| crystal | case | method | remark | result |
|---|---|---|---|---|
| interstitial H near the interfaces of HfO2 on an interfacial SiO2 layer on Si(001) | second SiO2/HfO2 interface (3), 2.8 Å into the amorphous SiO2, coordinated to 1 O at q = +1, to 1 Hf at q = -1 | HISS | one site in one model; the same calculation in HSE06 missed its lab check | E(+1/-1) − EV, with EV of Si 0.88 eV |
| a Si vacancy near the interface of Si2N2O on Si(001) | 7.8 Å into the Si from interface 1, at a site bonded to 4 Si | r2SCAN | one site in one model; a nearby site is lower; a lower state of another sort isn't counted; the same calculation in HSE06 missed its lab check | E(0/-1) − EV, with EV of Si 0.51 eV |
| Pt occupying a lattice site of Si with additional H near the interface between a film of SiO2 and its Si(001) substrate | 3.6 Å on the silicon side of interface no. 1 | HISS | one site in one model; not checked against measurements | E(+1/0) − EV, with EV of Si 0.33 eV; E(0/-1) − EV, with EV of Si 0.72 eV |
| interstitial H near the interface of Hf0.5Zr0.5O2/SiO2 on Si(001) | 3.1 Å into the amorphous Hf0.5Zr0.5O2 from interface 2, the first interface of SiO2 with Hf0.5Zr0.5O2, bonded to 1 O at charge +1, bonded to 2 Hf + 1 Zr at charge -1 | HSE06 | one site in one model; a metastable level; the H stays a proton, with its electrons on the stack's own atoms; this method missed its lab check | E(0/-1) − EV, with EV of Si 0.73 eV; (0/-1) charge transition level below the CBM of Si 0.39 eV; E(0/-1) − EV, with EV of amorphous SiO2 4.21 eV; trap depth below the conduction band of amorphous SiO2, 0/-1 transition 3.27 eV; E(0/-1) − EV, with EV of amorphous Hf0.5Zr0.5O2 3.88 eV; trap depth below the conduction band of amorphous Hf0.5Zr0.5O2, 0/-1 transition 1.43 eV |